Relaxed structures from a DFT study of N on O's site near the interface of Al2O3 on Al0.25Ga0.75N(0001)

They can include metastable forms and reference structures, such as a clean host or a free molecule. Learned potentials proposed many of the starting structures, and made any amorphous part.

A periodic cell (Al142Ga112H8N151O157, charge +3), relaxed in HSE06:
570
Lattice="11.037 11.47 0 -11.92 11.47 0 -0.3357 -0.4538 23.5157" pbc="T T T"
N 0.79 10.081 0.05
N -8.441 12.362 0.015
N 3.043 12.351 0.018
N -6.357 14.657 0.031
N 5.126 14.652 0.042
N 2.523 4.009 0.121
N -0.532 4.795 0.145
N -3.645 5.492 0.08
N 2.077 15.466 0.127
N -0.983 16.264 0.12
N -4.098 16.968 0.057
N 0.346 21.563 0.073
N 0.348 1.686 0.213
N 4.694 6.297 0.203
N -4.574 8.59 0.198
N 6.9 8.596 0.183
N -0.094 13.151 0.202
N -3.212 13.873 0.155
N 8.277 13.87 0.173
N 4.259 17.757 0.208
N 1.725 7.083 0.295
N -1.452 7.851 0.333
N -7.548 9.33 0.257
N 3.937 9.328 0.264
N -2.371 10.917 0.315
N 9.104 10.923 0.343
N -5.397 11.635 0.321
N 6.085 11.635 0.329
N 1.279 18.55 0.283
N -1.896 19.314 0.325
Al -6.757 12.932 0.728
Al 4.725 12.928 0.741
Ga 1.727 13.649 0.734
Ga -9.746 13.654 0.731
Ga -4.584 15.192 0.691
Ga 6.902 15.187 0.709
Ga -1.007 3.002 0.778
Ga 1.218 5.257 0.829
Ga -1.917 6.004 0.828
Ga -4.955 6.764 0.793
Ga -8.925 10.627 0.765
Ga 2.552 10.624 0.771
Ga -0.536 11.34 0.805
Ga -1.456 14.475 0.756
Ga -7.609 15.936 0.777
Ga 3.864 15.937 0.778
Ga 0.767 16.726 0.812
Ga -2.365 17.47 0.809
Ga -5.394 18.236 0.785
Ga -0.972 22.812 0.823
Al 3.473 7.573 0.867
Ga 0.342 8.349 0.863
Ga -2.831 9.097 0.907
Ga 8.654 9.093 0.906
Al -5.831 9.837 0.866
Al 5.656 9.84 0.877
Al -3.648 12.188 0.879
Al 7.833 12.189 0.9
Al 3.031 19.044 0.852
Ga -0.1 19.821 0.858
N -0.972 2.971 2.723
N 4.305 4.494 2.732
N -4.967 6.796 2.742
N 6.508 6.8 2.737
N 3.389 7.561 2.748
N -5.831 9.89 2.749
N -8.939 10.67 2.723
N 2.54 10.668 2.724
N -0.538 11.368 2.745
N -6.76 12.868 2.671
N 4.719 12.866 2.677
N -9.776 13.644 2.704
N 1.702 13.638 2.702
N -1.415 14.44 2.705
N -4.535 15.2 2.686
N 6.946 15.197 2.696
N 3.864 15.959 2.73
N 2.945 19.029 2.736
N 1.232 5.303 2.774
N -1.876 6.015 2.774
N 0.384 8.307 2.799
N -2.765 9.091 2.819
N 8.71 9.089 2.819
N 5.648 9.891 2.758
N 10.938 11.372 2.761
N -3.686 12.152 2.755
N 7.789 12.153 2.773
N 0.786 16.771 2.761
N -2.323 17.484 2.762
N -0.062 19.776 2.796
Ga -7.623 9.366 3.346
Al -5.427 11.653 3.331
Al 6.051 11.654 3.347
Al -8.487 12.402 3.336
Al 2.991 12.402 3.34
Ga -3.196 13.947 3.347
Ga -6.291 14.665 3.322
Ga 5.186 14.666 3.327
Ga 2.096 15.447 3.347
Ga 0.358 1.697 3.363
Ga 2.542 3.976 3.355
Ga -0.538 4.748 3.392
Ga -3.658 5.504 3.366
Ga 4.744 6.284 3.364
Al 1.673 7.046 3.387
Ga -1.421 7.809 3.389
Ga -4.538 8.579 3.407
Ga 6.942 8.578 3.413
Ga 3.858 9.367 3.359
Ga 0.797 10.116 3.402
Ga -2.324 10.891 3.391
Ga 9.154 10.887 3.399
Ga -0.087 13.167 3.351
Ga 8.284 13.946 3.363
Ga -0.983 16.218 3.379
Ga -4.1 16.975 3.36
Ga 4.299 17.754 3.356
Al 1.229 18.514 3.376
Ga -1.864 19.275 3.386
Ga 0.357 21.584 3.399
N -5.402 11.647 5.231
N 6.073 11.649 5.247
N 0.309 1.721 5.321
N -2.701 2.477 5.32
N 2.54 3.977 5.308
N -3.671 5.544 5.318
N -6.689 6.313 5.312
N 4.788 6.315 5.324
N 1.661 7.035 5.286
N -1.444 7.838 5.339
N -7.645 9.384 5.296
N 3.834 9.386 5.31
N -10.661 10.124 5.344
N 0.822 10.125 5.347
N -2.309 10.839 5.343
N 9.167 10.835 5.35
N -8.522 12.366 5.254
N 2.959 12.368 5.255
N -0.133 13.192 5.309
N -3.142 13.948 5.306
N -6.281 14.686 5.282
N 5.199 14.686 5.282
N 2.098 15.447 5.299
N -1 16.179 5.34
N -4.117 17.017 5.314
N 1.217 18.505 5.275
N -1.894 19.308 5.338
N -0.554 4.707 5.351
N -4.493 8.56 5.357
N 6.981 8.561 5.364
Ga 2.093 2.19 5.944
Al -0.979 2.957 5.947
Ga -4.068 3.735 5.919
Ga 4.315 4.505 5.896
Ga -1.878 6.027 5.922
Al -4.953 6.805 5.909
Al 6.525 6.807 5.916
Ga -8.055 7.58 5.91
Ga 3.422 7.582 5.925
Ga 0.345 8.326 5.941
Al -2.747 9.085 5.925
Al 8.727 9.084 5.936
Ga -5.851 9.866 5.901
Ga 5.629 9.868 5.915
Al -8.933 10.627 5.915
Al 2.546 10.635 5.923
Ga 7.842 12.149 5.919
Ga -3.638 12.152 5.91
Ga -6.747 12.895 5.885
Ga 4.729 12.904 5.897
Ga 1.651 13.664 5.939
Al -1.42 14.429 5.937
Ga -4.506 15.205 5.909
Ga 3.874 15.977 5.89
Ga 0.776 16.724 5.945
Ga -2.322 17.496 5.921
Ga -0.101 19.795 5.934
Ga -0.095 -0.085 5.959
Ga 1.219 5.254 5.955
Ga -0.534 11.391 5.954
N 4.268 4.495 7.847
N -4.944 6.804 7.8
N 6.529 6.81 7.811
N -2.722 9.098 7.824
N 8.743 9.099 7.84
N -5.892 9.871 7.85
N -8.914 10.598 7.816
N 2.568 10.615 7.826
N -6.755 12.907 7.837
N 4.719 12.926 7.849
N 3.831 15.967 7.834
N -0.061 -0.055 7.92
N 2.06 2.226 7.93
N -0.981 2.905 7.862
N -4.039 3.705 7.875
N 1.25 5.227 7.939
N -1.857 6.015 7.867
N -8.047 7.617 7.866
N 3.428 7.623 7.89
N 0.356 8.312 7.896
N 5.586 9.878 7.868
N -0.494 11.422 7.914
N -3.633 12.179 7.869
N 7.847 12.176 7.876
N 1.621 13.702 7.92
N -1.418 14.378 7.851
N -4.478 15.174 7.864
N 0.809 16.697 7.925
N -2.306 17.483 7.867
N -0.098 19.782 7.886
Ga -6.721 6.298 8.409
Ga 4.758 6.299 8.414
Ga -4.517 8.617 8.422
Ga 6.956 8.621 8.449
Al -3.166 13.92 8.445
Ga -6.284 14.694 8.411
Ga 5.19 14.714 8.438
Al 0.328 1.684 8.529
Al -2.733 2.447 8.45
Al 2.566 3.971 8.479
Ga -0.573 4.717 8.497
Ga -3.632 5.527 8.463
Ga 1.676 7.045 8.522
Ga -1.416 7.796 8.498
Al -7.619 9.372 8.454
Al 3.856 9.388 8.457
Ga -10.672 10.091 8.524
Ga 0.811 10.098 8.522
Ga -2.283 10.891 8.473
Ga 9.191 10.888 8.498
Ga -5.411 11.653 8.477
Ga 6.064 11.674 8.476
Ga -8.516 12.379 8.479
Ga 2.959 12.401 8.499
Al -0.107 13.166 8.524
Al 2.133 15.444 8.471
Ga -1.011 16.19 8.494
Ga -4.08 16.993 8.464
Ga 1.237 18.523 8.499
Ga -1.865 19.264 8.501
N -2.71 2.461 10.336
N -6.702 6.277 10.336
N -3.132 13.942 10.332
N -6.301 14.718 10.347
N 2.642 3.979 10.412
N -3.649 5.546 10.423
N 4.765 6.277 10.353
N -4.531 8.695 10.362
N 6.92 8.704 10.406
N -7.616 9.403 10.353
N 3.854 9.432 10.363
N -2.256 10.888 10.419
N -5.439 11.658 10.44
N 6.026 11.698 10.43
N 5.18 14.755 10.386
N 2.218 15.455 10.387
N -4.116 17.011 10.423
N 0.308 1.677 10.489
N -0.611 4.692 10.472
N 1.702 7.012 10.533
N -1.401 7.765 10.456
N -10.63 10.04 10.494
N 0.857 10.047 10.493
N 9.21 10.886 10.453
N -8.532 12.338 10.451
N 2.942 12.374 10.48
N -0.124 13.161 10.483
N -1.04 16.174 10.472
N 1.256 18.499 10.48
N -1.866 19.234 10.455
Ga -4.053 3.726 10.912
Al 4.4 4.528 10.927
Ga 1.21 5.178 10.93
Ga -4.967 6.87 10.937
Ga 3.506 7.623 10.937
Ga -4.507 15.178 10.899
Ga 0.797 16.672 10.882
Ga 2.108 2.192 10.997
Al -1.036 2.918 11.013
Ga 6.505 6.87 10.965
Ga -7.978 7.594 10.962
Ga -2.724 9.117 10.961
Ga 8.745 9.111 11
Al -5.878 9.899 10.973
Al 5.586 9.96 10.955
Ga -3.628 12.156 11.035
Ga -6.771 12.954 10.98
Ga 4.703 12.996 11.007
Ga 1.655 13.709 11.044
Al -1.451 14.407 11.026
Al 3.947 16.035 10.985
Al -8.919 10.582 11.083
Al 2.55 10.619 11.092
Ga -0.5 11.302 11.132
Ga 7.835 12.159 11.063
Ga -0.101 19.722 11.131
Ga -1.924 6.02 11.159
Ga 0.349 8.266 11.151
Ga -11.979 11.277 11.171
Ga -2.377 17.479 11.156
H -3.582 12.173 12.574
H 7.796 12.164 12.605
O -4.86 7.336 12.711
O -6.142 9.886 12.717
O 5.316 10.077 12.719
O -4.563 14.818 12.737
O -7.112 16.18 12.697
O 0.733 16.454 12.718
O -1.075 2.91 12.844
O 0.949 4.921 12.782
O 6.556 7.333 12.782
O -7.588 7.47 12.77
O 4.002 7.598 12.767
O -2.402 8.995 12.798
O -7.121 13.428 12.807
O 6.973 14.933 12.772
O 4.283 16.206 12.769
O -2.892 20.42 12.834
O -8.887 10.746 12.882
O 2.563 10.807 12.895
O 4.384 13.485 12.861
O -1.484 14.442 12.86
O 1.951 2.328 12.953
O -2.394 6.177 13.046
O -0.25 10.765 12.954
O 1.488 13.897 12.993
O -2.928 17.566 12.998
O -0.223 19.333 13.038
O -0.698 22.186 12.991
O 0.267 7.905 13.077
Al 0.567 3.324 13.537
Al -3.332 7.707 13.53
Al 4.159 6.071 13.577
Al 5.389 8.52 13.591
Al -6.19 14.786 13.607
Al 5.327 14.884 13.626
Al -3.755 19.08 13.564
Al -6.143 8.281 13.679
Al -3.133 14.319 13.717
Al 0.102 15.022 13.656
Al -2.681 2.941 13.834
Al 0.884 6.374 13.801
Al -7.315 10.698 13.825
Al 3.561 17.511 13.793
Al 0.407 17.84 13.773
Al -0.915 9.26 13.884
Al 4.11 10.886 13.869
Al -8.513 13.506 13.939
Al -1.356 20.647 13.933
Al 2.956 13.667 13.958
Al 1.128 11.229 14.111
Al -10.322 11.084 14.169
O 2.553 6.106 14.45
O -3.226 12.756 14.59
O 8.326 12.798 14.64
O -0.803 16.846 14.594
O -4.517 8.564 14.745
O 1.982 17.628 14.654
Al -2.069 5.898 14.805
O 6.879 8.549 14.783
O -6.351 11.831 14.803
O -7.729 14.864 14.828
Al -2.577 17.166 14.784
O -6.321 6.731 14.897
O -7.229 9.269 14.862
O 4.259 9.348 14.873
O 5.181 11.918 14.854
O 2.769 12.152 14.938
O 3.843 14.942 14.9
O -0.216 5.805 14.999
O -8.779 12.053 14.962
O 0.015 12.329 15.018
O -2.887 15.418 15.03
O -2.375 19.075 14.982
O 0.495 0.75 15.087
O -2.092 4.078 15.095
O 4.952 6.476 15.139
O -1.996 7.719 15.056
O 0.72 9.776 15.132
O -1.981 10.239 15.088
O 9.459 10.193 15.105
O -5.218 14.364 15.09
O 6.481 14.471 15.067
O 0.281 21.069 15.11
Al 9.774 11.902 15.245
Al -1.745 11.961 15.216
O 0.643 3.296 15.285
Al -4.855 12.53 15.421
Al 6.698 12.581 15.445
O 0.431 14.85 15.395
O -4.418 17.31 15.489
O -3.863 5.85 15.635
Al -3.444 9.538 15.818
Al 8.008 9.533 15.84
Al 3.415 6.154 15.98
Al -4.97 7.245 16.018
Al 6.556 7.218 16.047
Al -0.525 4.443 16.115
Al -4.387 15.59 16.168
Al -4.025 4.192 16.312
Al -7.381 12.133 16.345
Al -0.56 16.22 16.321
O -4.179 11.008 16.396
O 7.264 11 16.419
Al 4.146 12.337 16.365
Al 1.894 17.821 16.423
N 2.75 7.869 16.533
Al 0.112 13.425 16.545
Al 0.564 1.893 16.562
O 1.538 7.839 16.583
Al -7.463 8.995 16.551
Al 4.196 9.225 16.6
Al -7.445 15.109 16.579
Al 3.901 15.358 16.638
O -8.986 8.095 16.724
O -1.602 12.769 16.746
O -1.156 1.286 16.771
Al 0.593 9.513 16.822
O -2.194 17.152 16.789
Al 0.524 20.561 16.771
O 0.275 17.633 16.871
Al -2.278 18.926 16.924
O -1.588 5.788 17.005
Al -1.966 7.527 17.018
O -3.598 8.203 17.023
O -5.763 12.781 17.014
O 5.799 12.901 17.027
O -3.956 19.618 16.966
O -8.115 13.604 17.137
O 3.298 4.935 17.172
O -6.212 7.894 17.221
O 5.306 7.956 17.204
O 3.389 13.758 17.194
O -5.954 15.836 17.232
O -7.53 10.612 17.302
O 4.014 10.79 17.325
O 5.483 15.892 17.299
O 2.809 16.596 17.301
O -1.149 20.259 17.294
O -0.905 8.901 17.393
O -0.185 3.422 17.532
O -0.63 14.886 17.545
O -2.916 3.736 17.652
O -3.409 15.169 17.657
Al -4.742 11.747 17.923
Al 6.734 11.78 17.937
O 1.029 12.717 17.93
Al -2.293 13.85 17.942
Al -1.855 2.365 17.969
O -10.425 12.797 18.013
O 1.537 9.827 18.286
O -9.941 9.796 18.357
Al -2.383 5.256 18.638
O -3.426 12.588 18.632
Al -2.848 16.703 18.557
O 8.059 12.586 18.658
Al -8.68 13.682 18.815
O -2.217 18.563 18.837
Al 2.898 13.735 18.902
O -1.803 7.203 18.999
Al -6.44 7.58 18.954
Al 5.051 7.599 18.96
Al -1.645 20.701 18.974
O 3.692 8.758 19.108
O -5.608 10.733 19.087
O 5.905 10.734 19.096
Al -10.403 11.376 19.114
Al 1.052 11.408 19.124
Al -6.045 16.007 19.055
O 2.087 3.6 19.174
Al 2.907 5.206 19.204
O 4.604 5.931 19.189
O 1.626 6.569 19.177
Al -1.317 9.186 19.164
O 8.673 10.029 19.202
Al -7.419 10.559 19.221
O -0.656 10.897 19.249
O 1.669 15.041 19.214
Al 5.437 16.034 19.154
O -1.084 22.407 19.186
Al 0.275 3.384 19.34
O -7.765 8.723 19.269
O -2.867 10.072 19.275
Al 4.094 10.617 19.26
Al -0.17 14.844 19.339
Al 2.454 16.698 19.265
O 4.182 17.386 19.325
O 1.217 18.028 19.363
O -0.918 2.08 19.483
O -0.817 4.874 19.503
Al 1.915 8.377 19.505
O -8.55 11.98 19.476
O 2.936 12.004 19.483
O -1.347 13.523 19.467
O -7.175 14.674 19.499
O -1.285 16.31 19.48
Al 1.475 19.833 19.533
O -3.935 5.111 19.597
Al -2.097 11.875 19.582
Al 9.407 11.87 19.592
O 4.374 14.646 19.575
O -4.411 16.593 19.561
Al 7.109 9.629 19.744
Al -0.652 18.04 19.691
Al -0.21 6.594 19.757
O -5.018 8.026 19.818
O 6.472 8.046 19.794
Al -4.44 9.631 19.764
O -0.353 19.89 19.946
O 0.143 8.434 19.967
O -10.357 11.121 21.026
O 1.155 11.1 21.019
O 3.008 5.074 21.132
O 0.544 3.548 21.215
O -7.52 10.524 21.191
O 3.971 10.505 21.17
O -5.222 13.507 21.204
O 6.275 13.473 21.242
O 0.093 15.009 21.215
O 2.589 16.499 21.179
O -9.461 8.585 21.348
O 2.071 8.56 21.31
O -2.658 12.014 21.3
O 8.842 12 21.303
O -8.537 13.684 21.411
O 2.948 13.667 21.422
Al -6.718 14.329 21.428
O -6.17 16.171 21.378
O 5.346 16.157 21.405
O -1.139 17.752 21.449
O -2.539 3.77 21.492
O -0.672 6.29 21.494
O 4.795 7.558 21.546
O -1.498 9.184 21.548
O -4.296 9.682 21.526
O 7.225 9.681 21.505
Al 4.788 14.317 21.482
O -3.003 15.246 21.47
Al -4.354 16.518 21.511
Al -3.892 5.043 21.566
O -3.49 6.841 21.618
O -6.684 7.555 21.605
Al 0.485 9.507 21.637
Al -8.758 11.843 21.558
Al 2.73 11.843 21.574
O -3.929 18.32 21.593
O -1.915 20.669 21.623
Al 0.014 20.991 21.648
Al -1.346 15.935 21.728
Al 2.231 3.572 21.76
Al -0.886 4.458 21.767
Al -4.887 7.99 21.777
Al 6.61 7.998 21.766
Al -3.613 13.524 21.781
Al 7.887 13.511 21.803
Al 1.779 15.023 21.768
Al 4.432 5.817 21.865
Al -7.838 8.919 21.91
Al 3.661 8.914 21.935
Al 4.006 17.283 21.861
Al -1.886 7.455 22.031
Al -2.768 10.4 22.014
Al 8.739 10.397 22.046
Al -2.315 18.929 22.018
H 0.003 1.207 22.71
H -0.441 12.681 22.698
H 1.36 6.644 22.792
H -5.706 11.152 22.813
H 5.791 11.162 22.821
H 0.913 18.122 22.78
